Calculated properties

formula, symmetry, system, method, remark, substitution energy E_sub [eV]
B2 RhAl, Pm-3m, "Li substituting for Al, 1 in 16", DFT (PBEsol), -, 0.6
Cd1 Cl6 Cs2 Sn1, "Fm3̄m, #225", "sulfur substitutional on chlorine (S_Cl), site fraction 1/18", DFT (r2SCAN), -, 2.3
ScPd4As2, P42/mnm, "Pb substituting for As, 1 in 8", DFT (PBEsol), -, 1.2
Sr2Pd4Sn3As, P-4m2, "Ag substituting for Pd (site 3 of 3), 1 in 16", MACE-MPA-0 (machine-learned potential), -, 1.0
Al2 Ru1, "I4/mmm, #139", "platinum substitutional on aluminum (Pt_Al), site fraction 1/18", SCAN, doubtful: it includes the strain energy of another functional's geometry, 0.0
Ni2 Si4 Ti3, "C2/m, #12", "iron substitutional on nickel (Fe_Ni), site fraction 1/8", PET-OMat-S (machine-learned potential), -, 0.3
Cd2AlBiO6, R3, "In substituting for Cd (site 2 of 2), 1 in 8", hybrid DFT (HSE06), -, -0.6
Mg6 O8 Si1, "Fm3̄m, #225", "gold substitutional on magnesium (Au_Mg), site fraction 1/12", DFT-LDA, doubtful: it includes the strain energy of another functional's geometry, 8.3